Within r2SCAN+U+rVV10, VSbO4Se (P2) (remark: the magnetic order is undecided) is found to have a largest atomic moment of 1.52 μB, a magnetisation of 0.14 T and a lead of parallel spins over the best other order of -7 meV per magnetic atom.

Pd3AgGe (Amm2) was studied in DFT (r2SCAN), where its formation energy equals -0.3 eV per atom.

The (001) surface of MgAl2O4 (C2/m) was studied in DFT (r2SCAN), where its ionization potential equals 4.9 eV.

Within DFT (r2SCAN), CoPdSi (P-62m) is found to have a formation energy of -0.4 eV per atom.